Calculated properties

Calculations on Cu_i in 4H-SiC (#186) (4H, q = +1, without phonon-carrier scattering, n_def = 1×10²⁰ cm⁻³) with HSE06 (partly with r²SCAN force constants) + T-matrix and Boltzmann transport (remark: the same calculation in r2SCAN missed its lab check on dopants that give free carriers; the defect's scattering is probably a little low; from a small supercell, whose images affect the defect strongly) yield a lattice thermal conductivity perpendicular to the c axis at 300 K of 201 W/(m K) and a κph(300 K) along c of 173 W/(m K).
Calculations on S_N in BN (#216) (charge state +1, free-carrier scattering neglected, defect concentration 1 × 10²⁰ cm⁻³) with HSE06 (partly with r²SCAN force constants) + T-matrix and Boltzmann transport (remark: the same calculation in r2SCAN missed its lab check on dopants that give free carriers; the defect's scattering is probably a little low) yield a lattice thermal conductivity at 300 K with defect scattering from force-constant changes only of 766 W/(m K).
With HSE06 (partly with r²SCAN force constants) + T-matrix and Boltzmann transport, we obtain for Gd on Al's site in alpha-Al2O3 (R-3c) (neutral, 1e20 defects/cm³) (remark: the same calculation in r2SCAN missed its lab check; may not be converged in the phonon mesh) a lattice thermal conductivity perpendicular to the c axis at 300 K of 23.9 W/(m K) and a κph(300 K) along c of 24.9 W/(m K).
Calculations on Zr_In in GaInZnO4 (#160) (ordered cell, defect charge +1, defect density 1e20 cm⁻³, scattering by free carriers not included) with PBEsol (partly with r²SCAN force constants) + T-matrix and Boltzmann transport (remark: the same calculation in r2SCAN missed its lab check on dopants that give free carriers; the defect's scattering is probably a little low; the change in the bonds probably reaches beyond the atoms calculated; the real, disordered material conducts heat much less well) yield a lattice thermal conductivity perpendicular to the c axis at 300 K of 24.2 W/(m K) and a κph(300 K) along c of 18.0 W/(m K).
With HSE06 (partly with r²SCAN force constants) + T-matrix and Boltzmann transport, we obtain for Cd_Zn in zincite (ZnO) (uncharged defects, mean over crystal directions) (remark: the same calculation in r2SCAN missed its lab check) a κ_lat(300 K) at a defect concentration of 1×10¹⁷ cm⁻³ of 54.1 W/(m K), a lattice thermal conductivity (LTC) with 1 × 10^18 defects/cm^3 at T = 300 K of 53.7 W/(m K), a lattice thermal conductivity (LTC) with 1 × 10^19 defects/cm^3 at T = 300 K of 50.7 W/(m K), a lattice thermal conductivity κL (300 K, 1e20 defects/cm³) of 38.6 W/(m K) and a kL (300 K, defect conc. 1e21 cm⁻³) of 20.0 W/(m K).
Calculations on Sb_Si in beta-Si3N4 (#176) (defect charge -1, off-center Sb resembling an interstitial next to a vacancy, scattering by free carriers excluded, 1e20 defects per cm³) with PBEsol (partly with r²SCAN force constants) + T-matrix and Boltzmann transport (remark: the same calculation in r2SCAN missed its lab check on dopants that give free carriers; the defect's scattering is probably a little low; this method makes the pure crystal's conductivity far too high) yield a lattice thermal conductivity perpendicular to the c axis at 300 K of 43.0 W/(m K) and a κph(300 K) along c of 76.4 W/(m K).
Calculations on Mn_Al in wurtzite AlN (charge state 0, 4 unpaired spins, isotropic average) with r²SCAN + T-matrix and Boltzmann transport (remark: this method missed its lab check; leaves out scattering by the defect's spin or reorientation) yield a κ_lat(300 K) at a defect concentration of 1×10¹⁷ cm⁻³ of 344 W/(m K), a lattice thermal conductivity (LTC) with 1 × 10^18 defects/cm^3 at T = 300 K of 335 W/(m K), a lattice thermal conductivity (LTC) with 1 × 10^19 defects/cm^3 at T = 300 K of 283 W/(m K), a lattice thermal conductivity κL (300 K, 1e20 defects/cm³) of 155 W/(m K) and a kL (300 K, defect conc. 1e21 cm⁻³) of 53.9 W/(m K).
With HSE06 (partly with r²SCAN force constants) + T-matrix and Boltzmann transport, we obtain for Fe_Sn in rutile SnO2 (#136) (q = +1, S = 3/2, n_def = 1×10²⁰ cm⁻³, without phonon–carrier scattering, orientational average) (remark: the same calculation in r2SCAN missed its lab check on dopants that give free carriers; the defect's scattering is probably a little low; leaves out scattering by the defect's spin or reorientation; the change in the bonds probably reaches beyond the atoms calculated) a lattice thermal conductivity at 300 K with defect scattering from force-constant changes only of 39.5 W/(m K).
Calculations on Cu on Ga's site in wurtzite GaN (P63mc) (charge -1, 1 unpaired electron, no free-carrier scattering, 1e20 defects/cm³, averaged over directions) with PBEsol (partly with r²SCAN force constants) + T-matrix and Boltzmann transport (remark: the same calculation in r2SCAN missed its lab check on dopants that give free carriers; the defect's scattering is probably a little low; leaves out scattering by the defect's spin or reorientation; sensitive to a small gap between the defect's levels) yield a lattice thermal conductivity at 300 K with defect scattering from force-constant changes only of 61.1 W/(m K).
Calculations on Ag_Ga in cubic GaAs (charge state -2, free-carrier scattering neglected) with r²SCAN + T-matrix and Boltzmann transport (remark: this method missed its lab check on dopants that give free carriers; the defect's scattering is probably a little low) yield a κ_lat(300 K) at a defect concentration of 1×10¹⁷ cm⁻³ of 42.5 W/(m K), a lattice thermal conductivity (LTC) with 1 × 10^18 defects/cm^3 at T = 300 K of 41.6 W/(m K), a lattice thermal conductivity (LTC) with 1 × 10^19 defects/cm^3 at T = 300 K of 36.8 W/(m K), a lattice thermal conductivity κL (300 K, 1e20 defects/cm³) of 24.0 W/(m K) and a kL (300 K, defect conc. 1e21 cm⁻³) of 11.0 W/(m K).
Calculations on Cl on O's site in MgO (Fm-3m) (charge +1, no free-carrier scattering, 1e20 defects/cm³) with PBEsol (partly with r²SCAN force constants) + T-matrix and Boltzmann transport (remark: the same calculation in r2SCAN missed its lab check on dopants that give free carriers; the defect's scattering is probably a little low) yield a κL (300 K, boundary MFP 20 nm) of 16.4 W/(m K), a κL (300 K, boundary MFP 100 nm) of 25.8 W/(m K) and a κL (300 K, boundary MFP 1000 nm) of 34.9 W/(m K).
With HSE06 (partly with r²SCAN force constants) + T-matrix and Boltzmann transport, we obtain for F_As in cubic BAs (#216) (1E20 defects/cm3, defect charge -1 e, 1 unpaired e⁻, F relaxed away from the ideal site, free-carrier scattering not included) (remark: the same calculation in r2SCAN missed its lab check on dopants that give free carriers; leaves out scattering by the defect's spin or reorientation) a κL (300 K, boundary MFP 20 nm) of 16.2 W/(m K), a κL (300 K, boundary MFP 100 nm) of 35.1 W/(m K) and a κL (300 K, boundary MFP 1000 nm) of 58.5 W/(m K).
With r²SCAN + T-matrix and Boltzmann transport, we obtain for a vanadium dopant on a hafnium site in monoclinic HfO2 (#14) (q = +1, defect density 1×10²⁰ cm⁻³, without phonon-carrier scattering, orientational average) (remark: this method missed its lab check on dopants that give free carriers; the defect's scattering is probably a little low; the host's anharmonic force constants fit less well than usual) a lattice thermal conductivity at 300 K with defect scattering from force-constant changes only of 10.3 W/(m K).
With r²SCAN + T-matrix and Boltzmann transport, we obtain for N_O in rutile GeO2 (q = -1, defect density 1×10²⁰ cm⁻³, without phonon-carrier scattering, orientational average) (remark: this method missed its lab check on dopants that give free carriers) a lattice thermal conductivity κL at 300 K in the mass-only approximation for defect scattering of 53.5 W/(m K).
Calculations on Hf_B in zinc-blende BP (#216) (charge state +1, off-center Hf, free-carrier scattering neglected, defect concentration 1×10²⁰ cm⁻³) with HSE06 (partly with r²SCAN force constants) + T-matrix and Boltzmann transport (remark: the same calculation in r2SCAN missed its lab check on dopants that give free carriers; from a small supercell, whose images affect the defect strongly) yield a κL (300 K, boundary MFP 20 nm) of 24.1 W/(m K), a κL (300 K, boundary MFP 100 nm) of 46.6 W/(m K) and a κL (300 K, boundary MFP 1000 nm) of 65.9 W/(m K).
Calculations on Pb_Si in zinc-blende Ge0.5Si0.5 (ordered host, 1×10²⁰ defects per cm³ in charge state 0) with PBEsol (partly with r²SCAN force constants) + T-matrix and Boltzmann transport (remark: the same calculation in r2SCAN missed its lab check; the real, disordered material conducts heat much less well) yield a κL (300 K, boundary MFP 20 nm) of 7.61 W/(m K), a κL (300 K, boundary MFP 100 nm) of 15.4 W/(m K) and a κL (300 K, boundary MFP 1000 nm) of 24.2 W/(m K).